- HfSiTi (P31m): DFT-HSE06 density of states within about 0.4 eV of the Fermi level 0.402 states/eV per atom
- Ti4NbN4 (I4/m), neutral Ti vacancy, 36-atom cell: DFT-PBEsol density of states within about 0.4 eV of the Fermi level 0.447 states/eV per atom
- LuMgNi$_9$Y (R3m): optB88-vdW density of states within about 0.4 eV of the Fermi level 1.018 states/eV per atom, spin polarisation near the Fermi level -13.09 %, largest spin moment on one atom 0.181 μB
- hexagonal B$_2$Nb, N-for-B substitution (NB), site fraction 1/16: DFT-HSE06 density of states within about 0.4 eV of the Fermi level 0.313 states/eV per atom
- CaGaIrSn (Cmc2$_1$): DFT-r2SCAN density of states within about 0.4 eV of the Fermi level 0.423 states/eV per atom
- SbSc$_2$Te (R3m): TASK density of states within about 0.4 eV of the Fermi level 0.530 states/eV per atom
- AlMgY$_2$ (P4/mmm), Sn-for-Al substitution (SnAl), site fraction 1/8: SG4 density of states within about 0.4 eV of the Fermi level 0.702 states/eV per atom
- Ag$_8$AuIn$_3$ (P3m1), Cd-for-Ag substitution (CdAg) (site 7 of 8), site fraction 1/32: DFT-PBEsol (remark: doubtful) density of states within about 0.4 eV of the Fermi level 0.238 states/eV per atom
- Mo$_3$PdSe$_8$ (R$\bar{3}$): DFT-PBEsol density of states within about 0.4 eV of the Fermi level 0.601 states/eV per atom, spin polarisation near the Fermi level -13.03 %, largest spin moment on one atom 1.012 μB, energy of mixing from PdSe2 and MoSe2 in the Pa-3 structure -61.56 meV/atom
- Ru$_6$Si$_5$Zn (C2/m): HSE03 density of states within about 0.4 eV of the Fermi level 0.191 states/eV per atom
- Al$_4$AsGa$_4$N$_7$ (Cm): DFT (LDA) density of states within about 0.4 eV of the Fermi level 0.038 states/eV per atom
- MgZrPtAg (F-43m), Hf substituting for Zr, 1 in 8: DFT-HSE06 density of states within about 0.4 eV of the Fermi level 0.524 states/eV per atom
- Ti4Al3 (P63/m): DFT-HSE06 density of states within about 0.4 eV of the Fermi level 0.411 states/eV per atom
- C$_2$NTi$_6$ (P4$_2$/mnm): DFT-PBEsol density of states within about 0.4 eV of the Fermi level 0.609 states/eV per atom
- CoGeMg (P4/nmm): HISS density of states within about 0.4 eV of the Fermi level 0.266 states/eV per atom
- Ag$_4$Al$_5$Ni (Pm), neutral vacant Al site (VAl) (site 4 of 5), 40-atom supercell: WC density of states within about 0.4 eV of the Fermi level 0.303 states/eV per atom
- Ba$_2$Cu$_3$O$_5$ (C2/m): DFT-HSE06 density of states within about 0.4 eV of the Fermi level 0.197 states/eV per atom
- ZrTiAs (I4/mmm): DFT-PBEsol density of states within about 0.4 eV of the Fermi level 0.602 states/eV per atom, shear modulus (Hill average) 77.18 GPa, Young's modulus (Hill average) 197.4 GPa, elastic constant C11 216.2 GPa, elastic constant C12 132.8 GPa, elastic constant C13 90.87 GPa
- BaSi$_2$ (R$\bar{3}$m), Sr-for-Ba substitution (SrBa), site fraction 1/8: DFT-PBEsol density of states within about 0.4 eV of the Fermi level 0.343 states/eV per atom
- Ni$_3$Pt$_3$Ti$_2$ (Pmmm), Hf-for-Ti substitution (HfTi), site fraction 1/8: DFT-r2SCAN density of states within about 0.4 eV of the Fermi level 0.492 states/eV per atom
- Ga$_2$IrSr$_2$ (C2/m): DFT-r2SCAN density of states within about 0.4 eV of the Fermi level 0.629 states/eV per atom
- Ag$_2$Ga$_9$Mg$_3$ (C2/m), Cu-for-Ag substitution (CuAg), site fraction 1/4: DFT-HSE06 density of states within about 0.4 eV of the Fermi level 0.245 states/eV per atom
- Au$_4$Cu$_4$Ge (I4/mmm), In-for-Au substitution (InAu), site fraction 1/12: r²SCAN+rVV10+SOC density of states within about 0.4 eV of the Fermi level 0.295 states/eV per atom
- AuC$_2$CuV$_4$ (P$\bar{6}$m2), Pt-for-Cu substitution (Pt$_{\mathrm{Cu}}$), site fraction 1/4: HISS density of states within about 0.4 eV of the Fermi level 0.432 states/eV per atom